First-principles data

Cd1 Hg2 Te3 (010) [Cc, monoclinic] / DFT-r2SCAN (remark: on the HgCdTe2 side of (010), next to Hg and Te) / barrier to splitting gaseous H2 in r2SCAN: 1.186 eV / energy of H2's fragments side by side in r2SCAN: 0.89 eV / transition-state energy for splitting H2 in r2SCAN: 1.19 eV
half-Heusler MgNiBi / DFT-r2SCAN (remark: −1.68 eV on another face) / adsorption energy of S by r2SCAN: -2.42 eV